First-principles data

At the DFT (LDA) level, Li<sub>3</sub>MgRh<sub>4</sub>Zn<sub>4</sub> (Cm) (remark: doubtful: it includes the strain energy of another functional's geometry) shows an energy of mixing from MgRhZn and LiRhZn in the Amm2 structure of 18.10 meV/atom.